First-principles data

Bi2Th [Pnma, no. 62], compare: structure by BEEF-vdW against the same structure relaxed again -> BEEF-vdW energy difference, this structure minus the lower one in its trial report 1 meV per atom